r2SCAN shifted to the HSE06 gap+SOC run on ThCoBi in F-43m finished: 589 nm absorption coefficient due to k-conserving transitions = 60 per μm, ideal solar cell efficiency for a 0.5 μm thick absorber with direct absorption only = 20.1 %
r2SCAN shifted to the HSE06 gap run on cubic TaMnCoGa intermetallic in F-43m finished: 589 nm absorption coefficient due to k-conserving transitions = 17 per μm, ideal solar cell efficiency for a 0.5 μm thick absorber with direct absorption only = 24.4 %
r2SCAN shifted to the HSE06 gap run on cubic GaMo4Se4Te4 in F-43m finished: 589 nm absorption coefficient due to k-conserving transitions = 5.5 per μm, ideal solar cell efficiency for a 0.5 μm thick absorber with direct absorption only = 21.4 %
r2SCAN+U+rVV10 shifted to the HSE06 gap run on cubic cesium tungsten iodide (Cs2WI6) in Fm-3m finished: 589 nm absorption coefficient due to k-conserving transitions = 3.9 per μm, ideal solar cell efficiency for a 0.5 μm thick absorber with direct absorption only = 20.0 %
r2SCAN shifted to the HSE06 gap run on cubic actinium protactinium oxide (Ac2Pa2O7) in Fd-3m finished: 589 nm absorption coefficient due to k-conserving transitions = 4.6 per μm, ideal solar cell efficiency for a 0.5 μm thick absorber with direct absorption only = 29.2 %
r2SCAN+rVV10 shifted to the HSE06 gap run on antiperovskite Rb3AuO in Pm-3m finished: 589 nm absorption coefficient due to k-conserving transitions = 6.9 per μm, ideal solar cell efficiency for a 0.5 μm thick absorber with direct absorption only = 28.5 %
r2SCAN+rVV10 shifted to the HSE06 gap run on cubic cesium lead oxide (Cs2Pb2O3) in I2_13 finished: 589 nm absorption coefficient due to k-conserving transitions = 0.00 per μm, ideal solar cell efficiency for a 0.5 μm thick absorber with direct absorption only = 12.6 %
r2SCAN shifted to the HSE06 gap run on rock-salt silver(I) chloride in Fm-3m finished: 589 nm absorption coefficient due to k-conserving transitions = 0.00 per μm, ideal solar cell efficiency for a 0.5 μm thick absorber with direct absorption only = 0.0 %
r2SCAN shifted to the HSE06 gap run on cubic hafnium technetium iron antimonide (HfTcFeSb) in F-43m finished: 589 nm absorption coefficient due to k-conserving transitions = 19 per μm, ideal solar cell efficiency for a 0.5 μm thick absorber with direct absorption only = 32.5 %
r2SCAN+rVV10 shifted to the HSE06 gap run on cubic rubidium lead bromide (Rb2PbBr6) in Fm-3m finished: 589 nm absorption coefficient due to k-conserving transitions = 8.5 per μm, ideal solar cell efficiency for a 0.5 μm thick absorber with direct absorption only = 19.6 %
r2SCAN shifted to the HSE06 gap run on cubic cadmium zinc selenide (CdZn7Se8) in F-43m finished: 589 nm absorption coefficient due to k-conserving transitions = 0.00 per μm, ideal solar cell efficiency for a 0.5 μm thick absorber with direct absorption only = 17.1 %
r2SCAN shifted to the HSE06 gap+SOC run on cubic cesium calcium tin bromide (Cs4CaSn3Br12) in Im-3m finished: 589 nm absorption coefficient due to k-conserving transitions = 4.5 per μm, ideal solar cell efficiency for a 0.5 μm thick absorber with direct absorption only = 25.6 %